Computed values

- NbV4Au5 (space group P4/mmm, no. 123): PBEsol computed band gap 0.00 eV
- Nb4Ru5Pt (space group C2/m, no. 12): HSE06 computed band gap 0.00 eV
- Al2GeSe (space group I-42d, no. 122), -1.6% biaxial strain in the (001) plane: DD-r2SCANH computed band gap 1.80 eV
- Ba2HfSTe2Se (space group Immm): M11 computed band gap 5.39 eV
- FeTi2Si2 (space group C2/m), -3% biaxial strain in the (001) plane, other dimensions held: r2SCAN computed band gap 0.00 eV
- TaMoCN (space group P3m1, no. 156), -0.5% biaxial strain in the (0001) plane: r2SCAN computed band gap 0.00 eV
- Ga2AlB2As5 (space group R3m, no. 160), R3m order with 10% unlike pairs: HSE06 computed band gap 0.89 eV
- Pt2Si3 (space group P-3m1, no. 164): PBEsol computed band gap 0.00 eV
- Sc3RhGaAl2SnGe (space group Ima2, no. 46): HSE06 computed band gap 0.00 eV
- CdPt4PdSb (space group P4/mmm, no. 123): PBEsol computed band gap 0.00 eV
- HfTi3CrC5 (space group R3m, no. 160), -2.25% biaxial strain in the (0001) plane: PBEsol computed band gap 0.00 eV
- ordered GaSe0.75S0.25 (space group Pm, no. 6): PBEsol+D3(BJ) computed band gap 1.08 eV
- ZrSnPt3Se10 (space group P3m1, no. 156), +1.6% biaxial strain in the (0001) plane, other dimensions held: r2SCAN+D3(BJ) computed band gap 0.00 eV
- EuFCl (space group P4/nmm, no. 129), -1% uniaxial strain along [001]: HSE06 computed band gap 2.63 eV
- V4CrMn (space group P4/mmm, no. 123), +1.2% biaxial strain in the (100) plane: HSE06 computed band gap 0.00 eV
- Cr2TiTe2Se2 (space group Cm, no. 8), -1% uniaxial strain along [100]: r2SCAN computed band gap 0.00 eV
- KNaSrCaI6 (space group R3), -2% uniaxial strain along [11-20]: HSE06 computed band gap 5.24 eV
- SC16 GaAs (space group Pa-3), +2.4% biaxial strain in the (001) plane: HSE06 computed band gap 0.00 eV [experimental value: unstrained GaAs (F-43m): band gap = 1.42 eV (300 K)]
- Au8In2Bi (space group P-1, no. 2), -1.6% biaxial strain in the (100) plane: OFR2 computed band gap 0.00 eV
- SiSe2 (silicon diselenide) (space group P-3m1, no. 164): GW (G0W0@r2SCAN) computed band gap 1.22 eV [experimental value: SiSe2 (phase not stated): band gap = 2.4 eV]
- Rb2SbSeCl5 (space group I4mm, no. 107): r2SCANh computed band gap 1.09 eV
- Al7PSb6 (space group I-4m2, no. 119): HSE06 computed band gap 1.44 eV
- Ba2SrMoO6 (space group Fm-3m): HSE12s computed band gap 3.74 eV
- 18R-tin diselenide, at 2 GPa: B3PW91 computed band gap 1.41 eV [experimental value: SnSe2 (P-3m1) at ambient pressure: band gap = 1.02 eV]
- Zn2ScPN4 (space group I-4, no. 82): HSE06 computed band gap 3.40 eV
- Eu2HgSeTe2 (space group I4/mmm, no. 139): AM05+U+SOC computed band gap 0.00 eV
- InGa3Al3As7 (space group R3m): HISS computed band gap 1.57 eV
- FeRh4AgGa2 (space group P4/mmm, no. 123): LDA computed band gap 0.00 eV
- GaInO3 (space group R3m, no. 160): WC computed band gap 0.44 eV [experimental value: GaInO3 (β-Ga2O3 type, C2/m): band gap = 3.3 eV (approximate)]
- ZrSn3S5Te3 (space group P3m1), at 1 GPa: HSE06+D3(BJ) computed band gap 0.00 eV
- Li2GeF6 (lithium hexafluorogermanate) (space group P321, no. 150): LDA computed band gap 6.40 eV
- Al6TeSe2S3 (space group P3m1, no. 156): HSE06+D3 computed band gap 1.03 eV